When Mo substituting for W in WO3 [P212121] (1 in 8) is calculated with PBEsol (remark: doubtful: the cells may differ in a second way, such as a distortion that only some of them made, so their differences needn't come from the stated change), the lattice parameter a is 5.445 Å, the b lattice parameter is 5.455 Å, the c-axis lattice parameter is 7.408 Å and the volume change per atom is 0.825 %.
When Zn4CdMgTe6 [P1] is calculated with r2SCAN, the lattice parameter a is 4.404 Å, the b lattice parameter is 8.852 Å and the c-axis lattice parameter is 9.877 Å.
We ran r2SCAN on an iodine dopant on a selenium site (ISe) in SnCu2MgSe4 [P-42m] (6.25% I doping) and found that its lattice parameter a is 5.845 Å, its c-axis lattice parameter is 5.769 Å, its mean distance between the dopant and its 4 nearest neighbours is 2.848 Å and its volume change per atom is 2.683 %.
We ran PBEsol on a nitrogen dopant on a carbon site (NC) in Cr4GeC2As [P-6m2] (1 out of 8) (remark: doubtful) and found that its lattice parameter a is 2.938 Å, its c-axis lattice parameter is 11.63 Å, its mean distance between the dopant and its 6 nearest neighbours is 1.951 Å and its volume change per atom is -0.026 %.
When Pt2Ce [Fd-3m] is calculated with PBEsol, the lattice parameter a is 7.654 Å. When it is measured, a = 7.725 Å (C15).
When Br substituting for Se (next to 3 Zr) in Zr2TiSe3Te3 [Cm] (1 in 9) is calculated with r2SCAN+D3(BJ), the lattice parameter a is 14.44 Å, the b lattice parameter is 3.817 Å, the c-axis lattice parameter is 9.445 Å, the mean distance between the dopant and its 3 nearest neighbours is 2.831 Å and the volume change per atom is 0.588 %.
When S substituting for As in MgSnPAs [I212121] (1 in 8) is calculated with r2SCAN, the lattice parameter a is 5.897 Å, the b lattice parameter is 6.031 Å, the c-axis lattice parameter is 11.80 Å, the mean distance between the dopant and its 4 nearest neighbours is 2.591 Å and the volume change per atom is -0.219 %.
We ran r2SCAN on substitutional gold (AuTi) in hcp Ti (1 out of 36) and found that its lattice parameter a is 2.927 Å, its c-axis lattice parameter is 4.653 Å, its mean distance between the dopant and its 12 nearest neighbours is 2.902 Å and its volume change per atom is -0.286 %.
We ran r2SCAN+rVV10 on MnSe [P4/nmm] and found that its lattice parameter a is 4.206 Å and its c-axis lattice parameter is 5.261 Å.
When Al4In2AsSb5 [P1] is calculated with r2SCAN, the lattice parameter a is 4.381 Å, the b lattice parameter is 7.233 Å and the c-axis lattice parameter is 11.59 Å.
When Al substituting for As in Y8ZnAs3Te4 [R-3m] (1 in 6) is calculated with r2SCAN, the lattice parameter a is 8.430 Å, the c-axis lattice parameter is 21.27 Å, the mean distance between the dopant and its 6 nearest neighbours is 2.937 Å and the volume change per atom is 0.856 %.
When a tellurium dopant on a sulfur site (TeS) (site 2 of 3) in Al2Ga6Se5S3 [P3m1] (1 out of 9) is calculated with r2SCAN+D3(BJ), the lattice parameter a is 3.704 Å, the c-axis lattice parameter is 32.10 Å, the mean distance between the dopant and its 3 nearest neighbours is 2.634 Å and the volume change per atom is 1.689 %.
We ran r2SCAN on an arsenic dopant on a selenium site (AsSe) in HfCu2S2Se [P-1] (1 out of 4) and found that its lattice parameter a is 3.758 Å, its b lattice parameter is 6.703 Å, its c-axis lattice parameter is 9.639 Å, its mean distance between the dopant and its 6 nearest neighbours is 2.624 Å and its volume change per atom is -0.900 %.
When a copper dopant on a platinum site (CuPt) (next to 4 Mg and 8 Pt) in GaPt6Mg [P4/mmm] (1 out of 24) is calculated with r2SCAN, the lattice parameter a is 3.924 Å, the c-axis lattice parameter is 7.774 Å, the mean distance between the dopant and its 12 nearest neighbours is 2.756 Å and the volume change per atom is -0.502 %.
We ran r2SCAN on Cr substituting for W in Hf2Ta2WC5 [R-3m] (1 in 4) and found that its lattice parameter a is 3.196 Å, its c-axis lattice parameter is 38.72 Å, its mean distance between the dopant and its 6 nearest neighbours is 2.177 Å and its volume change per atom is -0.287 %.
When ilmenite-type MgGeO3 [R-3] is calculated with HSE06, the lattice parameter a is 4.936 Å, the c-axis lattice parameter is 13.75 Å, the calculated density is 4.977 g/cm^3, the average distance from each atom to its closest neighbor is 1.892 Å and the minimum atomic pair distance r_min is 1.860 Å. Measurements on MgGeO3 (R-3) find a = 4.936, c = 13.76 Å (ilmenite) and a density of 4.97 g/cm³ (ilmenite).
We ran r2SCAN on Pt4HfSr2Ge3 [C222] and found that its lattice parameter a is 6.123 Å, its b lattice parameter is 6.145 Å and its c-axis lattice parameter is 10.79 Å.
When a germanium dopant on a gallium site (GeGa) (9-fold site) in AlGa2Sr2 [C2/m] (1 out of 12) is calculated with r2SCAN, the lattice parameter a is 11.49 Å, the b lattice parameter is 4.656 Å, the c-axis lattice parameter is 11.40 Å, the mean distance between the dopant and its 2 nearest neighbours is 2.710 Å and the volume change per atom is -0.587 %.
When a hafnium dopant on a tantalum site (HfTa) (site 1 of 2) in Nb8Ta3 [C2/m] (16.7% Hf doping) is calculated with r2SCAN, the lattice parameter a is 13.65 Å, the b lattice parameter is 4.704 Å, the c-axis lattice parameter is 7.189 Å, the mean distance between the dopant and its 8 nearest neighbours is 2.923 Å and the volume change per atom is 0.899 %.
We ran r2SCAN on a hafnium dopant on a scandium site (HfSc) in AuPdSc2 [P4/mmm] (1 out of 16) and found that its lattice parameter a is 3.344 Å, its c-axis lattice parameter is 6.680 Å, its mean distance between the dopant and its 14 nearest neighbours is 3.066 Å and its volume change per atom is 0.198 %.
When Cu2YbLiP2 [P-3m1] is calculated with r2SCAN, the lattice parameter a is 3.953 Å and the c-axis lattice parameter is 6.533 Å.
When a bismuth dopant on a tantalum site (BiTa) in WTaSSe3 [P-6m2] (1 out of 6) is calculated with r2SCAN+rVV10, the lattice parameter a is 3.393 Å, the c-axis lattice parameter is 25.73 Å, the mean distance between the dopant and its 6 nearest neighbours is 2.794 Å and the volume change per atom is 2.967 %.
When Ge2Si [P-3m1] is calculated with r2SCAN, the lattice parameter a is 3.953 Å and the c-axis lattice parameter is 19.34 Å.
When a lithium dopant on a scandium site (LiSc) in Heusler GaNi2Sc (1 out of 8) is calculated with r2SCAN, the lattice parameter a is 5.952 Å, the mean distance between the dopant and its 8 nearest neighbours is 2.492 Å and the volume change per atom is -1.755 %.
We ran r2SCAN on a tin dopant on a niobium site (SnNb) (12-fold site) in Nb5Se4 [I4/m] (1 out of 15) and found that its lattice parameter a is 10.08 Å, its c-axis lattice parameter is 3.370 Å, its mean distance between the dopant and its 12 nearest neighbours is 2.974 Å and its volume change per atom is 0.383 %.
When V substituting for Zr in ZrGe2O6 [C2/c] (1 in 4) is calculated with r2SCAN, the lattice parameter a is 10.15 Å, the b lattice parameter is 9.212 Å, the c-axis lattice parameter is 5.621 Å, the mean distance between the dopant and its 6 nearest neighbours is 1.972 Å and the volume change per atom is -3.203 %.
We ran r2SCAN on a lead dopant on a molybdenum site (PbMo) (site 2 of 4) in Mo15Ta [Pm-3m] (1 out of 30) and found that its lattice parameter a is 6.345 Å, its mean distance between the dopant and its 8 nearest neighbours is 2.838 Å and its volume change per atom is 1.293 %.
When a zinc dopant on a palladium site (ZnPd) (4-fold site) in Al2Pd3Y [P6_3/mmc] (1 out of 24) is calculated with r2SCAN, the lattice parameter a is 4.329 Å, the c-axis lattice parameter is 12.70 Å, the mean distance between the dopant and its 4 nearest neighbours is 2.656 Å and the volume change per atom is 0.122 %.
When RhRu5 [R32] is calculated with r2SCAN, the lattice parameter a is 4.683 Å, the c-axis lattice parameter is 12.81 Å, the calculated density is 12.45 g/cm^3, the average distance from each atom to its closest neighbor is 2.642 Å and the minimum atomic pair distance r_min is 2.642 Å.
We ran HSE06 on MoLi2NaF6 [R-3] and found that its lattice parameter a is 5.318 Å and its c-axis lattice parameter is 14.91 Å.
We ran r2SCAN on a molybdenum dopant on a tantalum site (MoTa) in BiTaNa2O6 [R3] (25% Mo doping) and found that its lattice parameter a is 5.581 Å, its c-axis lattice parameter is 13.87 Å, its mean distance between the dopant and its 6 nearest neighbours is 1.922 Å and its volume change per atom is 0.759 %.
We ran r2SCAN on a tantalum dopant on a scandium site (TaSc) in Co3ZrSc2 [P4/mmm] (1 out of 8) and found that its lattice parameter a is 3.163 Å, its c-axis lattice parameter is 9.466 Å, its mean distance between the dopant and its 14 nearest neighbours is 2.868 Å and its volume change per atom is -0.661 %.